With r2SCAN+rVV10, we obtain for SrCa3Br8 (space group R-3m) an electrons per atom (filled shells, Br 4p) of 5.7 and a band centre from the valence band top (filled shells, Br 4p) of -1.29 eV. Calculations on Al2(HPO3)3·4H2O (space group No. 4) with r²SCAN yield an electrons per atom (filled shells, Al 3p) of 0.8, a band centre from the valence band top (filled shells, Al 3p) of -5.01 eV, an electrons per atom (filled shells, H 1s) of 0.6, a band centre from the valence band top (filled shells, H 1s) of -5.29 eV, an electrons per atom (filled shells, P 3p) of 1.5 and a band centre from the valence band top (filled shells, P 3p) of -5.10 eV. Calculations on Li4AsF (space group Cmc21) with r²SCAN yield an electrons per atom (filled shells, As 4s) of 1.7, a band centre from the valence band top (filled shells, As 4s) of -9.58 eV, an electrons per atom (filled shells, As 4p) of 4.9, a band centre from the valence band top (filled shells, As 4p) of -1.38 eV, an electrons per atom (filled shells, F 2p) of 5.8 and a band centre from the valence band top (filled shells, F 2p) of -7.03 eV. With r²SCAN, we obtain for tetragonal double perovskite GaO6SbSr2 an electrons per atom (filled shells, Sb 5p) of 1.1, a band centre from the valence band top (filled shells, Sb 5p) of -4.61 eV, an electrons per atom (filled shells, O 2p) of 5.2 and a band centre from the valence band top (filled shells, O 2p) of -1.98 eV. With r²SCAN, we obtain for VCrNiIr (space group Pmmm) an electrons per atom (filled shells, V 3d) of 3.9, a band centre from the Fermi level (filled shells, V 3d) of -2.12 eV, an electrons per atom (filled shells, Cr 3d) of 5.1, a band centre from the Fermi level (filled shells, Cr 3d) of -2.06 eV, an electrons per atom (filled shells, Ni 3d) of 8.8 and a band centre from the Fermi level (filled shells, Ni 3d) of -2.21 eV. With r²SCAN, we obtain for Ca3N6NbZr2 (space group No. 12) an electrons per atom (filled shells, Zr 4d) of 2.2, a band centre from the Fermi level (filled shells, Zr 4d) of -4.36 eV, an electrons per atom (filled shells, Nb 4d) of 3.0, a band centre from the Fermi level (filled shells, Nb 4d) of -4.72 eV, an electrons per atom (filled shells, N 2p) of 4.4 and a band centre from the Fermi level (filled shells, N 2p) of -3.92 eV. With r²SCAN, we obtain for FePt2Ta (space group No. 123) an electrons per atom (filled shells, Ta 5d) of 4.0, a band centre from the Fermi level (filled shells, Ta 5d) of -3.57 eV, an electrons per atom (filled shells, Fe 3d) of 6.7, a band centre from the Fermi level (filled shells, Fe 3d) of -2.69 eV, an electrons per atom (filled shells, Pt 5d) of 8.9 and a band centre from the Fermi level (filled shells, Pt 5d) of -4.55 eV. With r²SCAN, we obtain for VFeNiGa (space group I-4m2) an electrons per atom (filled shells, V 3d) of 3.9, a band centre from the Fermi level (filled shells, V 3d) of -2.31 eV, an electrons per atom (filled shells, Fe 3d) of 6.9, a band centre from the Fermi level (filled shells, Fe 3d) of -2.29 eV, an electrons per atom (filled shells, Ni 3d) of 8.8 and a band centre from the Fermi level (filled shells, Ni 3d) of -2.52 eV. Calculations on GeLuPd2 (space group No. 62) with r²SCAN yield an electrons per atom (filled shells, Lu 5d) of 2.0, a band centre from the Fermi level (filled shells, Lu 5d) of -3.01 eV, an electrons per atom (filled shells, Lu 4f) of 14, a band centre from the Fermi level (filled shells, Lu 4f) of -5.30 eV, an electrons per atom (filled shells, Pd 4d) of 9.3 and a band centre from the Fermi level (filled shells, Pd 4d) of -3.61 eV. Calculations on La3NiRu (space group No. 59) with r²SCAN yield an electrons per atom (filled shells, La 5d) of 2.3, a band centre from the Fermi level (filled shells, La 5d) of -1.68 eV, an electrons per atom (filled shells, La 4f) of 0.2, a band centre from the Fermi level (filled shells, La 4f) of -1.43 eV, an electrons per atom (filled shells, Ni 3d) of 8.8 and a band centre from the Fermi level (filled shells, Ni 3d) of -1.76 eV. Calculations on IrNbNi2 (space group No. 123) with r²SCAN yield an electrons per atom (filled shells, Nb 4d) of 4.2, a band centre from the Fermi level (filled shells, Nb 4d) of -4.07 eV, an electrons per atom (filled shells, Ni 3d) of 8.8, a band centre from the Fermi level (filled shells, Ni 3d) of -2.52 eV, an electrons per atom (filled shells, Ir 5d) of 8.0 and a band centre from the Fermi level (filled shells, Ir 5d) of -4.01 eV. Calculations on AlGeRu2 (space group No. 123) with r²SCAN yield an electrons per atom (filled shells, Ge 4p) of 2.6 and a band centre from the Fermi level (filled shells, Ge 4p) of -4.63 eV. Calculations on Fe2NbV (space group No. 123) with r²SCAN yield an electrons per atom (filled shells, Nb 4d) of 4.4, a band centre from the Fermi level (filled shells, Nb 4d) of -2.34 eV, an electrons per atom (filled shells, V 3d) of 3.9, a band centre from the Fermi level (filled shells, V 3d) of -2.31 eV, an electrons per atom (filled shells, Fe 3d) of 6.7 and a band centre from the Fermi level (filled shells, Fe 3d) of -2.61 eV. Calculations on CLaN2O2U (space group No. 8) with r²SCAN yield an electrons per atom (filled shells, La 5d) of 1.2, a band centre from the valence band top (filled shells, La 5d) of -5.97 eV, an electrons per atom (filled shells, La 4f) of 0.2, a band centre from the valence band top (filled shells, La 4f) of -4.87 eV, an electrons per atom (filled shells, U 6d) of 1.3 and a band centre from the valence band top (filled shells, U 6d) of -5.97 eV. Calculations on InBO3 (indium(III) borate) (space group No. 62) with r²SCAN yield an electrons per atom (filled shells, O 2p) of 4.9 and a band centre from the valence band top (filled shells, O 2p) of -2.86 eV. With r2SCAN+rVV10, we obtain for Bi5InLa2 (space group No. 65) an electrons per atom (filled shells, La 5d) of 2.1, an electrons per atom (filled shells, La 4f) of 0.2, a band centre from the Fermi level (filled shells, La 4f) of -1.11 eV, an electrons per atom (filled shells, In 5s) of 1.4, a band centre from the Fermi level (filled shells, In 5s) of -5.03 eV and an electrons per atom (filled shells, In 5p) of 1.8. Calculations on AgGaIn (space group No. 216) with r²SCAN yield an electrons per atom (filled shells, Ga 4s) of 1.4, a band centre from the Fermi level (filled shells, Ga 4s) of -5.80 eV, an electrons per atom (filled shells, Ga 4p) of 2.1 and a band centre from the Fermi level (filled shells, Ga 4p) of -3.13 eV. Calculations on Cu4La7O24Sn4Sr (space group No. 6) with r²SCAN yield an electrons per atom (filled shells, Sn 5s) of 0.6, a band centre from the Fermi level (filled shells, Sn 5s) of -7.25 eV, an electrons per atom (filled shells, Sn 5p) of 0.9, a band centre from the Fermi level (filled shells, Sn 5p) of -4.63 eV, an electrons per atom (filled shells, O 2p) of 5.0 and a band centre from the Fermi level (filled shells, O 2p) of -2.91 eV. With r²SCAN, we obtain for BaMg7Zn5 (space group Imm2) an electrons per atom (filled shells, Ba 5p) of 6.0, a band centre from the Fermi level (filled shells, Ba 5p) of -13.49 eV, an electrons per atom (filled shells, Zn 3d) of 10 and a band centre from the Fermi level (filled shells, Zn 3d) of -7.46 eV. With r²SCAN, we obtain for Fe5Mo (space group No. 216) an electrons per atom (filled shells, Mo 4d) of 5.4, a band centre from the Fermi level (filled shells, Mo 4d) of -3.00 eV, an electrons per atom (filled shells, Fe 3d) of 6.7 and a band centre from the Fermi level (filled shells, Fe 3d) of -2.88 eV. Calculations on Cd2P2O7·2H2O (space group No. 2) with r²SCAN yield an electrons per atom (filled shells, Cd 4d) of 10, a band centre from the valence band top (filled shells, Cd 4d) of -5.81 eV, an electrons per atom (filled shells, H 1s) of 0.4, a band centre from the valence band top (filled shells, H 1s) of -6.72 eV, an electrons per atom (filled shells, P 3p) of 1.1 and a band centre from the valence band top (filled shells, P 3p) of -5.03 eV. With r²SCAN, we obtain for F6Fr2InTl (space group No. 225) an electrons per atom (filled shells, In 5p) of 0.6, a band centre from the valence band top (filled shells, In 5p) of -3.94 eV, an electrons per atom (filled shells, F 2p) of 5.7 and a band centre from the valence band top (filled shells, F 2p) of -2.61 eV. Calculations on KNa7O7Pb2 (space group No. 14) with r²SCAN yield an electrons per atom (filled shells, O 2p) of 5.2 and a band centre from the valence band top (filled shells, O 2p) of -1.77 eV. With r²SCAN, we obtain for HfTi2Ni4As4 (space group Pm) an electrons per atom (filled shells, Hf 5d) of 3.3, a band centre from the Fermi level (filled shells, Hf 5d) of -3.37 eV, an electrons per atom (filled shells, Ti 3d) of 3.0, a band centre from the Fermi level (filled shells, Ti 3d) of -2.38 eV, an electrons per atom (filled shells, Ni 3d) of 8.9 and a band centre from the Fermi level (filled shells, Ni 3d) of -2.36 eV. Calculations on TlSr2PuBr8 (space group P2/m) with r2SCAN+U yield an electrons per atom (filled shells, Br 4p) of 5.6 and a band centre from the valence band top (filled shells, Br 4p) of -1.96 eV. With r²SCAN, we obtain for ordered Hf0.75Ti0.25Al2 (space group No. 160) an electrons per atom (filled shells, Hf 5d) of 3.2, a band centre from the Fermi level (filled shells, Hf 5d) of -2.03 eV, an electrons per atom (filled shells, Ti 3d) of 2.9, a band centre from the Fermi level (filled shells, Ti 3d) of -1.32 eV, an electrons per atom (filled shells, Al 3p) of 2.3 and a band centre from the Fermi level (filled shells, Al 3p) of -4.08 eV. With r²SCAN, we obtain for In2Pt5S6 (space group No. 14) an electrons per atom (filled shells, Pt 5d) of 8.6, a band centre from the valence band top (filled shells, Pt 5d) of -3.77 eV, an electrons per atom (filled shells, In 5s) of 1.7, a band centre from the valence band top (filled shells, In 5s) of -4.04 eV, an electrons per atom (filled shells, In 5p) of 1.2 and an electrons per atom (filled shells, S 3p) of 4.4. With r²SCAN, we obtain for Ca2MgScS4 (space group P2/m) an electrons per atom (filled shells, Sc 3d) of 1.8, an electrons per atom (filled shells, S 3p) of 5.3 and a band centre from the Fermi level (filled shells, S 3p) of -4.97 eV. With r²SCAN, we obtain for Ba2Cu5S6Y (space group No. 12) an electrons per atom (filled shells, Ba 5p) of 6.0, a band centre from the valence band top (filled shells, Ba 5p) of -13.28 eV, an electrons per atom (filled shells, Y 4d) of 1.9, an electrons per atom (filled shells, Cu 3d) of 9.8, a band centre from the valence band top (filled shells, Cu 3d) of -2.19 eV and an electrons per atom (filled shells, S 3p) of 5.1. Calculations on Cd2GeI6 (space group No. 166) with r2SCAN+rVV10 yield an electrons per atom (filled shells, Cd 4d) of 10, a band centre from the valence band top (filled shells, Cd 4d) of -8.28 eV, an electrons per atom (filled shells, Ge 4s) of 2.0, a band centre from the valence band top (filled shells, Ge 4s) of -6.44 eV, an electrons per atom (filled shells, Ge 4p) of 1.9 and an electrons per atom (filled shells, I 5p) of 5.4. With r²SCAN, we obtain for La2Cu2Zn3 (space group C2/m) an electrons per atom (filled shells, Zn 3d) of 10 and a band centre from the Fermi level (filled shells, Zn 3d) of -7.35 eV. With r2SCAN+U, we obtain for AlCsF6Fe (space group No. 62) an electrons per atom (filled shells, F 2p) of 5.7 and a band centre from the valence band top (filled shells, F 2p) of -5.38 eV.